First-principles data

The point defect O_i^× in trigonal Co7Ge2Si2 (space group P3m1, trigonal) (33-atom cell, from the pure elements) was studied in r2SCAN meta-GGA (remark: doubtful: it includes the strain energy of another functional's geometry), where its E_form equals -1.35 eV. Within HSE06 hybrid DFT, the point defect Ti_Ca (next to 3 Ca, 1 Mg and 12 Pd) in rhombohedral Pd8MgCa3 (space group R3m, rhombohedral) (1 in 12) (remark: doubtful: it includes the strain energy of another functional's geometry) is found to have a ΔE_sub of 1.39 eV. Within r2SCAN meta-GGA, the point defect Ta_Zr in cubic AgAuZrMg (space group F-43m, cubic) (1 in 8) is found to have a ΔE_sub of 1.76 eV. The point defect Ni_Cu (site 3 of 4) in rhombohedral AlCu4Ag2 (space group R3m, rhombohedral) (6.25% Ni) was studied in r2SCAN meta-GGA, where its electronic DOS in a window of about ±0.4 eV centered on the Fermi energy equals 0.291 states/eV per atom. cubic InNiCoHf(110) (space group F-43m, cubic) (4.4 Å film) was studied in r2SCAN meta-GGA, where its calculated band gap equals 0.00 eV. Within AM05, orthorhombic Zr5CN4 (space group Immm, orthorhombic) is found to have an electronic DOS in a window of about ±0.2 eV centered on the Fermi energy of 0.314 states/eV per atom. Ir substituting for Ga in rock-salt GaN (space group Fm-3m) (1 in 27) was studied in HSE06 hybrid DFT, where its ΔE_sub equals 2.05 eV. The (100) surface of FrCuO (space group Cmcm) (9.1 Å film) was studied in r2SCAN+D4, where its electron affinity equals 1.54 eV. rhombohedral Cr2Ti2HfN5 (space group R3m, rhombohedral) was studied in OFR2, where its electronic DOS in a window of about ±0.4 eV centered on the Fermi energy equals 0.311 states/eV per atom, its spin polarization around the Fermi energy equals -5.95 % and its highest spin moment of any atom equals 2.527 μ_B. The point defect Rh_Ta (site 1 of 2) in 6R-TaSe2 (1 in 8) was studied in DFT-LDA (remark: doubtful: it includes the strain energy of another functional's geometry), where its ΔE_sub equals 1.05 eV. Within evGW0@PBEsol, wolframite TaInO4 (space group P2/c, monoclinic) is found to have a calculated widest band gap in the vicinity of the Fermi level of 5.547 eV and a calculated energy gap between occupied and unoccupied states of 5.547 eV. Within rMS-RPBEl, Se substituting for Te in Ca3NTe (space group R-3m) (1 in 7) is found to have an electronic DOS in a window of about ±0.4 eV centered on the Fermi energy of 0.363 states/eV per atom. The point defect S_C (6-fold site) in rhombohedral Al4C3 (1 in 21) was studied in HSE06 hybrid DFT (remark: doubtful: it includes the strain energy of another functional's geometry), where its ΔE_sub equals 1.64 eV. Within r2SCAN meta-GGA, the point defect Pb_Ga (site 2 of 2) in monoclinic Ga4CaO7 (space group C2/c, monoclinic) (1 in 8) is found to have a length of lattice vector a of 12.98 Å, a lattice parameter b of 9.373 Å, a cell length c of 5.724 Å, an average bond length at the dopant site (4 nearest neighbors) of 2.195 Å and a per-atom volume change ΔV/V0 of 3.856 %. Within r2SCAN meta-GGA, monoclinic Ni4Pt2FeMn (space group C2/m, monoclinic) is found to have an electronic DOS in a window of about ±0.4 eV centered on the Fermi energy of 0.859 states/eV per atom, a spin polarization around the Fermi energy of -56.60 % and a highest spin moment of any atom of 3.709 μ_B. Within r2SCAN meta-GGA, the point defect Fe_Ir in rhombohedral ZnIr2Sr (space group R-3m, rhombohedral) (1 in 16) is found to have an electronic DOS in a window of about ±0.4 eV centered on the Fermi energy of 0.576 states/eV per atom, a spin polarization around the Fermi energy of 1.59 %, a total spin magnetic moment of the cell of 1.754 μ_B and a highest spin moment of any atom of 2.830 μ_B. The point defect Pt_Ag^× (next to 8 Ag and 4 Pt) in monoclinic Ag5Pt7 (space group P2/m, monoclinic) (24-atom cell) was studied in r2SCAN meta-GGA, where its average outward displacement of the defect's nearest neighbors equals -0.008 Å and its largest host-atom relaxation distance equals 0.054 Å. Within rVV10, tetragonal CrCo2S4 (space group P-42m, tetragonal) is found to have a magnetic moment of 0.26 μ_B/atom. Within HSE06 hybrid DFT, tetragonal Ni4YbP2(001) (space group P42/mnm, tetragonal) (8.8 Å film) is found to have an electronic DOS in a window of about ±0.2 eV centered on the Fermi energy of 0.526 states/eV per atom. The point defect V_Si^× (site 2 of 5) in monoclinic SnSi5N8 (space group Pm, monoclinic) (28-atom cell) was studied in GFN1-xTB (tight binding) (remark: doubtful: the result may have an error that comes from the set-up or the analysis), where its calculated widest band gap in the vicinity of the Fermi level equals 1.567 eV. Within r2SCAN meta-GGA, the point defect Te_Se in zinc-blende ZnSe (1 in 16) is found to have a length of lattice vector a of 5.694 Å, an average bond length at the dopant site (4 nearest neighbors) of 2.597 Å and a per-atom volume change ΔV/V0 of 1.505 %. Within r2SCAN meta-GGA, TiRhCoSn (space group F-43m) (remark: not the ground state) is found to have an incompressibility of 180 GPa. Within r2SCAN+rVV10, Ti substituting for V (site 2 of 2) in V4InC2As (space group P-6m2) (1 in 16) is found to have a ΔE_sub of -0.75 eV. Within OFR2, a neutral N interstitial in Y8GaTe4S3 (space group R-3m) (32-atom cell) is found to have an electronic DOS in a window of about ±0.4 eV centered on the Fermi energy of 0.380 states/eV per atom.